First-principles data

HSE06 on r2SCAN geometries run on InGaZnO4 with an amorphous structure, O atom (bonded to 2 Ga and 1 Zn at 1.86 to 2.05 Å), melt-quench model no. 1, without defects (remark: such values missed their lab check; a learned potential made the glass) finished: oxygen-17 quadrupolar coupling C_Q = 5.45 MHz